Computed values

## Eu$_3$SnSeTe$_3$ (No. 160)
mTASK results
D(E) averaged from about 0.2 eV below to about 0.2 eV above E$_F$: 0.508 states/eV per atom
electron spin polarization in an energy window around E$_F$: 100 %
largest atomic spin magnetic moment: 6.796 μ_B

## Pt6Ag2Zn (Fmmm), +1.2% biaxial strain in the (001) plane
r²SCAN results
D(E) averaged from about 0.2 eV below to about 0.2 eV above E$_F$: 0.860 states/eV per atom
E$_{strained}$ − E$_{unstrained}$: 3.006 meV/atom
mean in-plane stress (negative in compression): 2.506 GPa

## WZrS$_4$ (No. 35)
rSCAN results
D(E) averaged from about 0.2 eV below to about 0.2 eV above E$_F$: 0.482 states/eV per atom

## TiZnIn2 (P4/mmm)
WC results
D(E) averaged from about 0.2 eV below to about 0.2 eV above E$_F$: 0.336 states/eV per atom
avg. Fermi velocity v$_F$: 5.825 10⁵ m/s
G$_{Hill}$: 59.00 GPa
VRH-averaged elastic modulus E: 147.4 GPa
C$_{11}$: 173.6 GPa
C$_{12}$: 60.47 GPa

## LuGe$_3$ (No. 63)
PBEsol results
D(E) averaged from about 0.2 eV below to about 0.2 eV above E$_F$: 0.316 states/eV per atom
G$_{Hill}$: 59.55 GPa
VRH-averaged elastic modulus E: 145.0 GPa
Poisson's ratio (Hill): 0.217
speed of sound (longitudinal, polycrystalline): 4.388 km s⁻¹
polycrystalline transverse sound velocity: 2.637 km s⁻¹

## Zr$_4$Ru$_2$NiGa (No. 166), +1.6% uniaxial strain along [0001]
PBEsol results
D(E) averaged from about 0.2 eV below to about 0.2 eV above E$_F$: 0.783 states/eV per atom
E$_{strained}$ − E$_{unstrained}$: 1.289 meV/atom
uniaxial stress σ (positive in tension): 1.539 GPa

## Ba2TcSe4 (I4/mmm), -1.2% (100) biaxial strain
PBEsol results
D(E) averaged from about 0.2 eV below to about 0.2 eV above E$_F$: 0.658 states/eV per atom
E$_{strained}$ − E$_{unstrained}$: 2.480 meV/atom
mean in-plane stress (negative in compression): -1.145 GPa

## Y$_2$NiZn (No. 11), +1.6% uniaxial strain along [001], other dimensions held
PBEsol results
D(E) averaged from about 0.2 eV below to about 0.2 eV above E$_F$: 0.867 states/eV per atom
E$_{strained}$ − E$_{unstrained}$: 1.020 meV/atom
uniaxial stress σ (positive in tension): 1.127 GPa